Simulation summary

formula	symmetry	theory	volume [Å³ per atom]
Ti2Ni4P3	Pnma	r²SCAN+rVV10	11.9